formula & symmetry & system & method & remark & result \\
\hline
NbS$_{2}$ & R$\bar{3}$m & [11$\bar{2}$0] axis strained by -3%, remaining dimensions unchanged & GFN1-xTB (tight binding) & - & electronic density of states near the Fermi level (within about 0.2 eV) 1.034 states/eV per atom; average band velocity magnitude at E$_{F}$ 2.170 10⁵ m/s; E$_{strained}$ − E$_{unstrained}$ 3.638 meV atom⁻¹; uniaxial stress (+ tensile, − compressive) -2.703 GPa \\
Ta5Cr2 & R-3m & - & WC & - & electronic density of states near the Fermi level (within about 0.2 eV) 1.074 states/eV per atom \\
PtZn2Si & P63/mmc & - & mTASK & doubtful: the k-mesh, or the interpolation on it, may be too coarse & electronic density of states near the Fermi level (within about 0.2 eV) 0.182 states/eV per atom \\
Ge3PbC4 & Pm & - & vdW-DF2 & - & electronic density of states near the Fermi level (within about 0.2 eV) 0.269 states/eV per atom \\
hexagonal Co$_{3}$N & - & -1% (11$\bar{2}$0) biaxial strain & r²SCAN & - & electronic density of states near the Fermi level (within about 0.2 eV) 0.921 states/eV per atom; spin polarization near E$_{F}$ -65.68 %; max. atomic spin moment m$_{s}$ 1.302 μ_B \\
TiTa$_{2}$W$_{5}$ & Pm & - & HSE & - & electronic density of states near the Fermi level (within about 0.2 eV) 0.731 states/eV per atom \\
V$_{5}$MnFe$_{4}$ & P4/mmm & - & AM05 & - & electronic density of states near the Fermi level (within about 0.2 eV) 1.133 states/eV per atom; spin polarization near E$_{F}$ 48.93 %; max. atomic spin moment m$_{s}$ 1.425 μ_B \\
Co$_{2}$InAg$_{3}$Ru$_{4}$ & Amm2 & - & r²SCAN & - & electronic density of states near the Fermi level (within about 0.2 eV) 0.649 states/eV per atom; spin polarization near E$_{F}$ -15.98 %; max. atomic spin moment m$_{s}$ 2.156 μ_B \\
Sr$_{2}$IrPtO$_{6}$ & P$\bar{3}$m1 & - & LDA & - & electronic density of states near the Fermi level (within about 0.2 eV) 0.691 states/eV per atom \\
Co$_{5}$Ge$_{3}$ & Cmmm & (010) in-plane biaxial strain of +2.4%, no out-of-plane cell relaxation & r²SCAN & - & electronic density of states near the Fermi level (within about 0.2 eV) 0.654 states/eV per atom; spin polarization near E$_{F}$ -10.65 %; max. atomic spin moment m$_{s}$ 1.325 μ_B \\
A15 Nb$_{3}$Ir & - & -1.2% (111) biaxial strain & rMS-RPBEl & - & electronic density of states near the Fermi level (within about 0.2 eV) 0.639 states/eV per atom; E$_{strained}$ − E$_{unstrained}$ 5.623 meV atom⁻¹; mean in-plane stress (negative in compression) -4.244 GPa \\
Fe2NiB3 & R32 & on the lattice of Fe2RuB3 & LDA & - & electronic density of states near the Fermi level (within about 0.2 eV) 0.776 states/eV per atom; spin polarization near E$_{F}$ -28.86 %; max. atomic spin moment m$_{s}$ 0.469 μ_B \\